Calculations on hexagonal LiCsS in P6₃/mmc, No. 194 with r2SCAN meta-GGA yield a mean electron mass of 0.36 m_e.

With GAM, we obtain for monoclinic Sr₃Ba₃AsP₂Br₃ in Cm, No. 8 (remark: doubtful) a mean electron mass of 0.50 m_e.

With TASK, we obtain for monoclinic HgPdTl₂Cl₆ in C2/m, No. 12 (remark: doubtful) a mean electron mass of 1.89 m_e.

With MS0, we obtain for cubic TiZn₆O₈ in Fm3̄m, No. 225 a mean electron mass of 0.24 m_e.

With r2SCAN meta-GGA, we obtain for hexagonal ordered Rb₀.₅Cs₀.₅ScSe₂ in P6̄m2, No. 187 a mean electron mass of 0.65 m_e.

Calculations on tetragonal silver tetrathiophosphate in I4̄2m, No. 121 with HSE06 hybrid DFT yield a mean electron mass of 0.24 m_e.

With r2SCAN meta-GGA, we obtain for monoclinic ordered Sr₀.₂₅Ca₀.₇₅Se₂ in P2, No. 3 (remark: doubtful) a mean electron mass of 0.17 m_e.

Calculations on rhombohedral Na₂GeTeO₆ in R3̄, No. 148 with TASK yield a mean electron mass of 0.56 m_e.

Calculations on trigonal ScZnCsF₆ in P312, No. 149 with DFT (PBEsol) yield a mean electron mass of 0.67 m_e.

With DFT (PBEsol), we obtain for Cs2Rb2K3NaS4 in Fmm2 a mean electron mass of 0.30 m_e.

Calculations on trigonal Al₃GaSc₂N₆ in P3m1, No. 156 with DFT (PBEsol) yield a mean electron mass of 0.48 m_e.

Calculations on ZrPtO4 in I41md with DFT-LDA yield a mean electron mass of 1.08 m_e.

With r2SCAN+D3(BJ), we obtain for triclinic phosphorus trichloride in P1̄, No. 2 a mean electron mass of 0.99 m_e.

Calculations on hexagonal LuKO₂ in P6₃/mmc, No. 194 with DFT-LDA yield a mean electron mass of 0.65 m_e.

With r2SCAN+rVV10, we obtain for monoclinic SnGe₂Br₆ in C2/m, No. 12 a mean electron mass of 0.40 m_e.

With r2SCAN+D3(BJ)-ATM, we obtain for orthorhombic ThCa₂Te₃S in Amm2, No. 38 a mean electron mass of 0.52 m_e.

With M11-L, we obtain for Na3SbS4 in P-43m a mean electron mass of 0.36 m_e.

With r2SCAN meta-GGA, we obtain for orthorhombic Au₂Sr₂AsPO₈ in Amm2, No. 38 a mean electron mass of 0.45 m_e.

With MS1, we obtain for tetragonal Cs₂KF₃ in I4/mmm, No. 139 a mean electron mass of 0.70 m_e.

Calculations on KHClI in Pm with HSE06 hybrid DFT yield a mean electron mass of 0.43 m_e.

Calculations on tetragonal ThHfBr₈ in I4̄m2, No. 119 with r2SCAN meta-GGA yield a mean electron mass of 1.48 m_e.

Calculations on tetragonal Cu₄PbSrO₄ in I4̄m2, No. 119 with r2SCAN+rVV10 yield a mean electron mass of 0.71 m_e.

Calculations on tetragonal GaCd₂AgS₄ in I4̄2m, No. 121 with vdW-DF3-opt2 yield a mean electron mass of 0.11 m_e.

With r2SCAN+D3(BJ)-ATM, we obtain for monoclinic GaAl₂InSc₂N₆ in Pm, No. 6 a mean electron mass of 0.54 m_e.

Calculations on Ga5NAs4 in I-4 with r2SCAN+SOC yield a mean electron mass of 0.06 m_e.

With rVV10, we obtain for rhombohedral Bi₂BaO₄ in R3̄m, No. 166 a mean electron mass of 2.98 m_e.

With DFT (PBEsol), we obtain for rhombohedral AlScF₆ in R3̄, No. 148 (remark: doubtful) a mean electron mass of 6.01 m_e.

Calculations on monoclinic TiZnAg₂S₃Te in Cm, No. 8 with r2SCAN meta-GGA yield a mean electron mass of 1.30 m_e.

With OFR2, we obtain for LiTiNO in Pmmn (remark: doubtful) a mean electron mass of 0.86 m_e.

Calculations on monoclinic calcium scandate in P2₁/m, No. 11 with DFT (PBEsol) yield a mean electron mass of 1.26 m_e.

Calculations on rhombohedral ordered Cd₀.₂₅Hg₀.₂₅Zn₀.₅S in R3m, No. 160 with r2SCAN meta-GGA yield a mean electron mass of 0.14 m_e.

Calculations on orthorhombic ordered Mg₁.₅Zn₀.₅OS in Pmm2, No. 25 with DFT-LDA yield a mean electron mass of 0.30 m_e.